DFT results

* Ti$_{15}$CrAl$_{16}$ (space group P4/mmm): r²SCAN magnetic moment 0.02 μB/atom
* NiBBi (space group P21/m): r²SCAN+rVV10 calculated VBM–CBM gap 0.00 eV
* Ga$_{3}$MoO$_{6}$ (space group P$\bar{3}$m1): r²SCAN+rVV10 volume per atom 10.5 Å³ per atom
* Hf$_{3}$O (space group R$\bar{3}$c): the RPA on formation and cohesion (on r²SCAN's orbitals) energy of formation from the elements within the RPA -1.41 eV per atom, RPA cohesive energy 6.79 eV per atom
* LiCr$_{3}$N$_{4}$ (space group P6$_{3}$/mmc): r²SCAN E$_{f}$ -0.57 eV per atom
* ScAs$_{3}$Se$_{6}$ (space group Pmn2$_{1}$): r²SCAN+rVV10 volume per atom 25.4 Å³ per atom
* BaHgGe$_{2}$O$_{6}$ (space group P$\bar{3}$1m): r²SCAN magnetic moment 0.00 μB/atom
* MoSeS (space group P$\bar{3}$m1): r²SCAN+rVV10 (remark: the crystal is unstable) negative of the reaction energy for O$_{2}$ uptake 4.30 eV per molecule
* BaAg$_{3}$P (space group Cmcm): r²SCAN magnetic moment 0.00 μB/atom
* Mg$_{2}$O(CN$_{2}$) (space group C2/m): r²SCAN+rVV10 volume per atom 10.0 Å³ per atom
* Mg$_{7}$Sc$_{5}$Ti$_{6}$S$_{24}$ (space group P$\bar{3}$m1): r²SCAN (remark: the magnetic order is undecided) maximum magnetic moment on an individual atom 0.67 μB, net magnetization 0.00 T, absolute spin polarisation at the Fermi level 0.00 %, E(lowest non-FM order) − E(FM) -0.7 meV per magnetic atom
* In$_{2}$CrO$_{3}$ (space group C2/m): r²SCAN+U maximum magnetic moment on an individual atom 2.45 μB, net magnetization 0.00 T, E(lowest non-FM order) − E(FM) -13 meV per magnetic atom